Simulation summary

Calculations on positive charge carriers (holes) in monoclinic Ag<sub>2</sub>MgP<sub>2</sub>S<sub>6</sub> in C2/c with HSE06 + SOC yield a Seebeck coefficient at room temperature and a carrier concentration of 1e+18 cm⁻³ of 591 uV/K, a Seebeck coefficient at room temperature and a carrier concentration of 1e+19 cm⁻³ of 395 uV/K, a Seebeck coefficient at room temperature and a carrier concentration of 1e+20 cm⁻³ of 214 uV/K and a Seebeck coefficient at room temperature and a carrier concentration of 1e+21 cm⁻³ of 91 uV/K.
With r²SCAN, we obtain for hexagonal Ag<sub>5</sub>Ba in P6/mmm an electrical resistivity along the a axis at room temperature of 36 μΩ-cm and a c-axis resistivity at room temperature of 12 μΩ-cm.
Calculations on orthorhombic BeHgSe<sub>2</sub> in Pna2<sub>1</sub> with r²SCAN yield a temperature coefficient of the band gap at room temperature of -0.29 meV/K, a zero-point renormalisation (ZPR) of E<sub>g</sub> of -91 meV, a vibrational correction to the energy gap at room temperature including zero-point motion of -146 meV, a ΔE<sub>g</sub> (0 K → 300 K) of -55 meV and a directionally averaged high-frequency permittivity of 7.70.
Calculations on SrTcO3 in Pnma with r²SCAN (remark: without LO-TO splitting) yield a highest Γ-point phonon frequency of 780 1/cm.
Calculations on rhombohedral Mg<sub>2</sub>Ni<sub>3</sub>P in R-3m with r²SCAN yield an electrical resistivity along the a axis at room temperature of 26 μΩ-cm and a c-axis resistivity at room temperature of 9.2 μΩ-cm.
With r2SCAN+rVV10, we obtain for cubic cesium hexachloroplumbate(IV) (Cs<sub>2</sub>PbCl<sub>6</sub>) in Fm-3m (temperature: 300 K) a lattice thermal conductivity of 0.55 W m⁻¹ K⁻¹, a lattice thermal conductivity κ<sub>l</sub> in the absence of isotopic disorder of 0.56 W m⁻¹ K⁻¹, a lattice thermal conductivity at a grain size of 100 nm of 0.48 W m⁻¹ K⁻¹, a lattice contribution to the thermal diffusivity of 0.43 mm²/s, a heat capacity at constant volume (C<sub>v</sub>) of 1.29 MJ/(m³ K) and a heat-capacity-weighted relative anharmonic linewidth (% of phonon frequency) of 5.7.
With r2SCAN+rVV10, we obtain for MgIn2S4 in I-42m (at 600 K) a force from third-order IFCs as % of that from second-order IFCs at classical thermal displacements of 28, a Γ<sub>4ph</sub> as a percentage of Γ<sub>total</sub> for heat-carrying phonons of 19 and a percentage of lattice thermal conductivity from wave-like tunnelling of 4.
Calculations on CaS3O10 in P21/c with r²SCAN (remark: without LO-TO splitting) yield a highest Γ-point phonon frequency of 1403 1/cm.
Calculations on positive charge carriers (holes) in monoclinic CuS<sub>3</sub>SnY in P2<sub>1</sub>/m with r2SCAN + SOC yield a (PF/τ)_max (300 K, abs(S) ≥ 100 μV/K) of 7.6 ×10¹⁰ W/(m K² s).
With r²SCAN, we obtain for rhombohedral CBBF (CsBe<sub>2</sub>(BO<sub>3</sub>)F<sub>2</sub>) in R32 a single-axis rms displacement u<sub>rms</sub> (Cs, 0 K) of 0.050 Å, a single-axis rms displacement u<sub>rms</sub> (Be, 0 K) of 0.060 Å, a single-axis rms displacement u<sub>rms</sub> (B, 0 K) of 0.053 Å, a single-axis rms displacement u<sub>rms</sub> (O, 0 K) of 0.058 Å and a single-axis rms displacement u<sub>rms</sub> (F, 0 K) of 0.071 Å.
Calculations on hexagonal PtSmSn in P-62m with r²SCAN yield a ħω_p,a of 2.1 eV and a plasma frequency ω<sub>p</sub> along c of 3.5 eV.
Calculations on monoclinic Ba<sub>3</sub>Li<sub>4</sub>Sn<sub>8</sub> in C2/m with r2SCAN + SOC (remark: The undoped crystal's own electrons and holes change the coefficient by 10 μV/K or more up to 10²⁰ per cm³ at 300 K, up to 10²¹ at 600 K and up to 10²¹ at 900 K, and the second set's often at heavier doping and lower temperature too. Those values, of which some even have their sign reversed, hang on the overlap, and on giving electrons and holes the same relaxation time. r2SCAN can close a real gap. HSE06 gives these bands no gap) yield an intrinsic carrier density at room temperature of 3e+20 per cm³, an intrinsic carrier density at 600 K of 3.4e+20 per cm³ and an intrinsic carrier density at 900 K of 4.2e+20 per cm³.
Calculations on orthorhombic I<sub>2</sub>OSr<sub>2</sub> in Ibam (temperature: 300 K) with r2SCAN+rVV10 yield an upper cut-off frequency enclosing 50% of the integrated spectral thermal conductivity κ(ω) for 100 nm grains of 55 1/cm and an upper cut-off frequency enclosing 90% of the integrated spectral thermal conductivity κ(ω) for 100 nm grains of 188 1/cm.
Calculations on monoclinic As<sub>4</sub>Ba<sub>2</sub>Ga<sub>2</sub>Sr in C2/m with r2SCAN+rVV10 yield an average frequency weighted by the Ba partial VDOS of 78 1/cm, an average frequency weighted by the Sr partial VDOS of 123 1/cm, an average frequency weighted by the Ga partial VDOS of 148 1/cm and an average frequency weighted by the As partial VDOS of 139 1/cm.
Calculations on positive charge carriers (holes) in tetragonal HfMgO<sub>6</sub>W in P4<sub>2</sub>nm with HSE06 + SOC yield a Seebeck coefficient at 600 K and a carrier concentration of 1e+18 cm⁻³ of 670 uV/K, a Seebeck coefficient at 600 K and a carrier concentration of 1e+19 cm⁻³ of 472 uV/K, a Seebeck coefficient at 600 K and a carrier concentration of 1e+20 cm⁻³ of 277 uV/K and a Seebeck coefficient at 600 K and a carrier concentration of 1e+21 cm⁻³ of 106 uV/K.
With r²SCAN, we obtain for MnP-type NiSi in Pnma (at 600 K) a median mean free path of heat carriers of 15 nm, a median v<sub>g</sub> of heat-carrying phonons of 3.8 km/s and a median τ of heat-carrying phonons of 3.3 ps.
With PBEsol, we obtain for orthorhombic B<sub>4</sub>Fe<sub>3</sub>Mn in Pmm2 a majority-spin plasma energy of 2.4 eV, a majority-spin electronic density of states N_↑(E<sub>F</sub>) of 0.16 per eV per atom, an e–ph coupling parameter λ<sub>maj</sub> of majority-spin electrons of 0.30, a λ<sub>tr</sub> (majority spin) of 0.30, a Drude plasma energy ħω_p in the minority-spin channel of 2.8 eV and a density of states at the Fermi energy in the minority spin channel of 0.38 per eV per atom.
With r2SCAN + SOC, we obtain for conduction electrons in orthorhombic Ca<sub>4</sub>NPSe in Cmcm a Seebeck coefficient at room temperature and a carrier concentration of 1e+18 cm⁻³ of -392 uV/K, a Seebeck coefficient at room temperature and a carrier concentration of 1e+19 cm⁻³ of -203 uV/K and a Seebeck coefficient at room temperature and a carrier concentration of 1e+20 cm⁻³ of -64 uV/K.
Calculations on conduction electrons in monazite-type yttrium phosphate with r2SCAN + SOC yield a Seebeck coefficient at 900 K and a carrier concentration of 1e+18 cm⁻³ of -789 uV/K, a Seebeck coefficient at 900 K and a carrier concentration of 1e+19 cm⁻³ of -591 uV/K, a Seebeck coefficient at 900 K and a carrier concentration of 1e+20 cm⁻³ of -394 uV/K and a Seebeck coefficient at 900 K and a carrier concentration of 1e+21 cm⁻³ of -204 uV/K.
Calculations on low-temperature argyrodite AsILi<sub>6</sub>S<sub>5</sub> with r²SCAN yield a largest component of the Pockels tensor of 1.87 pm/V, a maximum electro-optic figure of merit n³r of 14.7 pm/V and a maximum n³r/ε with ε along the applied field of 2.00 pm/V.
Calculations on trigonal BaMnO<sub>8</sub>P<sub>2</sub> in P-3 (temperature: 300 K) with r2SCAN+U yield a phonon frequency below which 50% of the heat is carried of 74 1/cm and a phonon frequency below which 90% of the heat is carried of 368 1/cm.
Calculations on tetragonal Be<sub>2</sub>GeO<sub>7</sub>Pr<sub>2</sub> in P-42<sub>1</sub>m with r²SCAN yield an average frequency weighted by the Pr partial VDOS of 147 1/cm, an average frequency weighted by the Be partial VDOS of 655 1/cm, an average frequency weighted by the Ge partial VDOS of 308 1/cm and an average frequency weighted by the O partial VDOS of 463 1/cm.
With r²SCAN, we obtain for rhombohedral tricalcium silicate (remark: signs depend on the cell's orientation) a r33 (electronic contribution) of 0.50 pm/V, a r13 (electronic contribution) of -0.34 pm/V, a r51 (electronic contribution) of -0.34 pm/V and a r22 (electronic contribution) of -0.18 pm/V.
Calculations on CaPdTe in P63/mmc (at 300 K) with r²SCAN yield a lattice thermal conductivity along the a axis within a single 100 nm grain of 1.1 W m⁻¹ K⁻¹, an intragrain lattice thermal conductivity along b for a grain size of 100 nm of 1.1 W m⁻¹ K⁻¹ and a grain-interior phonon thermal conductivity parallel to c at 100 nm grain size of 0.67 W m⁻¹ K⁻¹.